At the DFT (r2SCAN) level, the (001) facet of AgInSn$_2$Se$_2$S$_4$ (No. 141) shows a VBM depth below vacuum of 6.04 eV.
At the r²SCAN+rVV10 level, the (11-20) facet of 6H-boron nitride (No. 186) shows a VBM depth below vacuum of 6.92 eV.
According to r²SCAN+U+rVV10, the (001) facet of RbCu$_3$O$_4$ (No. 123) has a VBM depth below vacuum of 3.79 eV.
According to DFT (r2SCAN), the (013) facet of LiTh$_2$N$_3$ (No. 71) has a VBM depth below vacuum of 3.99 eV.
At the DFT (r2SCAN) level, the (001) facet of CaLu$_2$O$_4$ (No. 62) shows a VBM depth below vacuum of 5.60 eV.
According to DFT (r2SCAN), the (0001) facet of Al$_4$GeSe$_2$ (No. 166) has a VBM depth below vacuum of 4.64 eV.
According to DFT (r2SCAN), the (111) surface of AgAuO2 (P21/c) has a VBM depth below vacuum of 5.94 eV.
According to DFT (r2SCAN), the (101) facet of KCuSnTe$_2$ (No. 62) has a VBM depth below vacuum of 3.45 eV.
At the r²SCAN+rVV10 level, the (0001) facet of AlSbO$_3$ (No. 182) shows a VBM depth below vacuum of 5.39 eV.
According to DFT (r2SCAN), the (011) facet of Ra$_3$GaN$_3$ (No. 62) has a VBM depth below vacuum of 1.90 eV.
According to r²SCAN+rVV10, the (0001) facet of WSi$_2$N$_4$ (No. 194) has a VBM depth below vacuum of 5.16 eV.
At the DFT (LDA) level, the (0001) facet of K$_2$BaO$_2$ (No. 164) shows a VBM depth below vacuum of 1.74 eV.
At the DFT (r2SCAN) level, the (110) surface of Cs3BiO3 (P213) shows a VBM depth below vacuum of 3.62 eV.
At the r²SCAN+rVV10 level, the (13-1) facet of Ba$_4$Sr$_2$C$_9$ (No. 12) shows a VBM depth below vacuum of 2.50 eV.
At the DFT (r2SCAN) level, the (10-14) facet of BiGa(BO$_3$)$_2$ (No. 148) shows a VBM depth below vacuum of 6.78 eV.
At the DFT (r2SCAN) level, the (103) facet of Na$_3$Ca$_2$SbO$_6$ (No. 70) shows a VBM depth below vacuum of 4.51 eV.
At the DFT (r2SCAN) level, the (10-14) facet of MgHfN$_2$ (No. 166) shows a VBM depth below vacuum of 4.21 eV.
At the r²SCAN+rVV10 level, the (102) facet of ordered In$_{0.25}$Ga$_{0.25}$Al$_{0.5}$Sb (No. 121) shows a VBM depth below vacuum of 4.94 eV.
According to r²SCAN+U, the (11-1) facet of Cu$_3$TiO$_4$ (No. 10) has a VBM depth below vacuum of 5.54 eV.
At the r²SCAN+U+rVV10 level, the (001) surface of Cu14MgO16 (P-1) shows a VBM depth below vacuum of 6.75 eV.
At the r²SCAN+rVV10 level, the (0001) facet of ordered Na$_{0.5}$Li$_{0.5}$ScTe$_2$ (No. 164) shows a VBM depth below vacuum of 3.42 eV.
At the DFT (r2SCAN) level, the (001) facet of K$_2$BaLa$_2$Ti$_4$O$_{13}$ (No. 139) shows a VBM depth below vacuum of 4.30 eV.
According to DFT (r2SCAN), the (0001) surface of HfSi2P4 (R3m) has a VBM depth below vacuum of 5.84 eV.
At the DFT (r2SCAN) level, the (106) facet of Ba$_3$AgCdS$_3$F$_3$ (No. 59) shows a VBM depth below vacuum of 3.48 eV.